Calculated properties

NbNiB (P-62m) by DFT-r2SCAN (remark: doubtful: the average over energy may be far from the value at the Fermi level itself, and can even change the other way) → D(E) averaged from about 0.4 eV below to about 0.4 eV above E_F 0.538 states/eV per atom
GaAl2As2Sb (Imm2), (010) facet, d_slab = 12.4 Å by r2SCAN+D3(BJ)-ATM → VBM depth below vacuum 4.92 eV
Sr2AgCu3Sb4 (P-4m2), neutral vacant Sr site (Va(Sr)), supercell size: 40 atoms by r2SCAN+D4+SOC → D(E) averaged from about 0.4 eV below to about 0.4 eV above E_F 0.331 states/eV per atom
Ni3Si (Pm-3m), Al substituting for Ni, 1 in 24 by DFT-HSE06 → substitution energy -0.84 eV
FeCo3Pd2 (P-3m1), (10-10) facet, d_slab = 6.8 Å by DFT-PBEsol → work function φ 4.88 eV
β-nickel diarsenide, (100) facet, d_slab = 4.7 Å by DFT (LDA) → D(E) averaged from about 0.2 eV below to about 0.2 eV above E_F 0.670 states/eV per atom
ScBi2AlO6 (P21/c), (010) facet, d_slab = 11.2 Å by MACE-MPA-0 (machine-learned potential) → surface energy γ 0.70 J m⁻²
In3NP2 (Cm), C atom occupying a N lattice site (C(N)) (site 2 of 2), 1 out of 6 by MACE-MPA-0 (machine-learned potential) → substitution energy 1.56 eV
MnAl2 (Cmcm), Tl atom occupying an Al lattice site (Tl(Al)) (next to 6 Al and 6 Mn), 1 out of 24 by DFT-r2SCAN (remark: not the ground state) → D(E) averaged from about 0.4 eV below to about 0.4 eV above E_F 0.453 states/eV per atom, spin polarisation of the electronic states near the Fermi level -28.27 %, total spin moment per cell 29.31 μB, highest spin moment of any atom 2.892 μB
CsCuBr3 (cesium tribromocuprate(II)) (I4/mmm), (100) facet, d_slab = 14.6 Å by PET-OMat-S (machine-learned potential) → surface energy γ 0.06 J m⁻²
Ti3GeO8 (P2), neutral Ge antisite on the Ti site (Ge(Ti)) (site 3 of 3), supercell size: 24 atoms, reference: pure elements by WC (remark: doubtful: it includes the strain energy of another functional's geometry) → formation energy 4.52 eV
Sr5InAl8 (R-3m) by r2SCAN+SOC → D(E) averaged from about 0.4 eV below to about 0.4 eV above E_F 0.416 states/eV per atom
MgNi4Al8 (C2/m), neutral Ni-on-Al antisite (14-fold site), 26-atom cell, from the pure elements by DFT-PBEsol → formation energy 0.09 eV
Ba3Ag4Sn2 (C2/m) by PET-OMat-S (machine-learned potential) → G_H 11.41 GPa, Hill-averaged Young's modulus 30.38 GPa, ν_H 0.331, longitudinal acoustic velocity (polycrystalline average) 2.714 km/s, transverse sound velocity v_t of the polycrystalline aggregate 1.364 km/s, Debye temperature Θ_D from the average sound velocity 142.7 K
K2B2Se7 (P-1), neutral interstitial Se (Se(i)), supercell size: 44 atoms, reference: pure elements by DFT-r2SCAN → formation energy 1.05 eV
Ga2O3 (gallium sesquioxide) (Pbcn), (010) facet, d_slab = 7.5 Å by DFT-PBEsol → surface energy γ 1.59 J m⁻²